Computed values

MnMoIr6 [P-6m2] (spins up-up-down) was studied in rev-vdW-DF2, where its magnetization M equals 0.12 μ_B/atom.
Within MS-PBEl, LaFeSn2 [Cmcm] is found to have a magnetization M of 0.61 μ_B/atom.
Ta3RhFe2Al3 [P-62m] (on the lattice of Hf3RhFe2Al3) was studied in LDA+SOC, where its magnetization M equals 0.03 μ_B/atom.
CsVAs2O7 [C2] (+4.5% biaxial strain in the (010) plane) was studied in AK13, where its magnetization M equals 0.18 μ_B/atom.
Within HSE06, Co2PdPt4 [I4mm] (on the lattice of Co2PdNi4) is found to have a magnetization M of 0.84 μ_B/atom.
CrNiAl2 [P4/mmm] was studied in PBEsol, where its magnetization M equals 0.51 μ_B/atom.
V2SnPt2S10 [Cm] (on the lattice of V2SnPt2Se10) was studied in rVV10, where its magnetization M equals 0.14 μ_B/atom.
HgMn6Te7 [I-4m2] was studied in PBEsol, where its magnetization M equals 2.08 μ_B/atom.
Within HSE06, BiFeO3 [P4mm] (+3% uniaxial strain along [100], other dimensions held) is found to have a magnetization M of 0.00 μ_B/atom. When BiFeO3 (perovskite) is measured, the saturation moment per atom is 0.01 μB (in a saturating field, 5 K, weak ferromagnetism of canted antiferromagnet, epitaxial film, SQUID magnetometry).
RbCoGaF6 [P312] was studied in WC, where its magnetization M equals 0.33 μ_B/atom.
V6NiGe [Pm-3] was studied in LDA, where its magnetization M equals 0.00 μ_B/atom.
Within PBEsol, Mn2Fe3Al4 [P-3m1] (at 12 GPa) is found to have a magnetization M of 0.64 μ_B/atom.
Within r2SCAN-L, Ba2PtNiO6 [Fm-3m] is found to have a magnetization M of 0.40 μ_B/atom.
Mn2FeAs [F-43m] was studied in OFR2 (remark: doubtful), where its magnetization M equals 0.75 μ_B/atom.
RuAg6Pd2 [Immm] was studied in PBEsol (remark: doubtful), where its magnetization M equals 0.21 μ_B/atom.
Within PBEsol, CrRh2Se4 [C2/m] (spins parallel) is found to have a magnetization M of 0.40 μ_B/atom.